Calculated properties

Crystal & Symmetry & Theory & E_form [eV atom⁻¹] \\
\hline
trigonal Ti3O & P-31c & r2SCAN & -1.52 \\
orthorhombic (CH4)(S8) & Imm2 & r2SCAN+rVV10 & -0.08 \\
trigonal Hf2BBi2 & P-3m1 & revTPSS & -0.48 \\
triclinic Zr15Hf4LuLiO39 & P1 & r2SCAN & -3.65 \\
monoclinic Ti6Zr2GdBa7O23N & Cm & r2SCAN & -3.37 \\
Sc5W2O12 & C2/m & PBE0 & -3.12 \\
trigonal Al7Ge13Si4Te8 & P3m1 & optB86b-vdW & -0.14 \\
rhombohedral GaPtIrTa2Ge & R3m & r2SCAN & -0.69 \\
rhombohedral ThBaSb2 & R-3m & r2SCAN+rVV10 & -1.26 \\
trigonal AuTa2N & P-3m1 & r2SCAN & -0.63 \\
monoclinic Cu2Si7O15 & P21 & HSEsol & -2.65 \\
trigonal Ba9Sb2Te6 & P-31m & r2SCAN+rVV10 & -1.81 \\
rhombohedral Y2Se3 & R-3m & r2SCAN+rVV10 & -2.11 \\
orthorhombic BiCdAgY5 & Fmmm & r2SCAN & -0.46 \\
trigonal Hf3In2S6 & P-31m & r2SCAN & -1.41 \\
Cd4ZnO5 & I4/m & r2SCAN+rVV10 & -1.34 \\